First-principles data

[r2SCAN+rVV10 shifted to the HSE06 gap] NaPaBr6 (C2/m): 589 nm refractive index for polarization 53° off the c-axis = 1.97, refractive index nb at 589 nm = 1.97, real part of the refractive index at 589 nm with the electric field 35° off the a axis = 1.99
[r2SCAN+U+rVV10 shifted to the HSE06 gap] CsRbCoBr4 (P21/m): real part of the refractive index at 589 nm with the electric field 44° off the a axis = 1.75, principal refractive index at 589 nm (5° from b) = 1.76, 589 nm refractive index for polarization 23° off the c-axis = 1.76
[r2SCAN shifted to the HSE06 gap] TlTaO4 (P2/c): refractive index nb at 589 nm = 2.25, 589 nm refractive index for polarization 8° off the c-axis = 2.29, refractive index nearly perpendicular to (100) at a wavelength of 589 nm = 2.38
[r2SCAN+rVV10 shifted to the HSE06 gap] Rb2CdNp3S8 (Cm): refractive index at 589 nm normal to the ab plane = 2.07, index of refraction along a at a wavelength of 589 nm = 2.44, refractive index nb at 589 nm = 2.45
[r2SCAN shifted to the HSE06 gap] calcium ferrite-type CaAl2O4: index of refraction along a at a wavelength of 589 nm = 1.79, refractive index nb at 589 nm = 1.78, real part of the refractive index for E ∥ c at 589 nm = 1.78; vs observed: CaAl2O4 (P21/c): refractive index = 1.643 (at 589 nm, single value)
[r2SCAN shifted to the HSE06 gap] Li2CdO2 (P-3m1): refractive index perpendicular to the c axis at 589 nm = 1.93, real part of the refractive index for E ∥ c at 589 nm = 1.96
[r2SCAN shifted to the HSE06 gap] K3NbO3S (P21/m): refractive index nb at 589 nm = 1.79, 589 nm refractive index for polarization 45° off the c-axis = 1.79, real part of the refractive index at 589 nm with the electric field 31° off the a axis = 1.88
[r2SCAN+rVV10 shifted to the HSE06 gap] C11H19NO5 (P21): 589 nm refractive index for polarization 23° off the c-axis = 1.58, refractive index nb at 589 nm = 1.59, real part of the refractive index at 589 nm with the electric field 22° off the a axis = 1.59
[r2SCAN shifted to the HSE06 gap] erbium trihydroxide (P63/m): refractive index perpendicular to the c axis at 589 nm = 1.74, real part of the refractive index for E ∥ c at 589 nm = 1.76
[r2SCAN+U shifted to the HSE06 gap] hexagonal lithium manganese borate: refractive index perpendicular to the c axis at 589 nm = 1.74, real part of the refractive index for E ∥ c at 589 nm = 1.71
[r2SCAN shifted to the HSE06 gap] RaSr(O2)2 (C2/m): refractive index nb at 589 nm = 1.73, 589 nm refractive index for polarization 32° off the c-axis = 1.77, real part of the refractive index at 589 nm with the electric field 29° off the a axis = 1.88
[r2SCAN+rVV10 shifted to the HSE06 gap] Li2Y2PaSe6 (C2/m): refractive index approximately perpendicular to (001) at a wavelength of 589 nm = 2.43, real part of the refractive index at 589 nm with the electric field 4° off the a axis = 2.71, refractive index nb at 589 nm = 2.71
[r2SCAN+rVV10 shifted to the HSE06 gap] Na3InS3 (C2/c): 589 nm refractive index for polarization 45° off the c-axis = 2.01, refractive index nb at 589 nm = 2.08, real part of the refractive index at 589 nm with the electric field 17° off the a axis = 2.10
[r2SCAN+rVV10 shifted to the HSE06 gap] BaUNpS6 (P-31c): refractive index perpendicular to the c axis at 589 nm = 3.03, real part of the refractive index for E ∥ c at 589 nm = 2.51
[r2SCAN+U shifted to the HSE06 gap] chromium antimonate (I41md): refractive index perpendicular to the c axis at 589 nm = 2.05, real part of the refractive index for E ∥ c at 589 nm = 2.20
[r2SCAN+rVV10 shifted to the HSE06 gap] KTl2YBr6 (R3): refractive index perpendicular to the c axis at 589 nm = 1.96, real part of the refractive index for E ∥ c at 589 nm = 1.92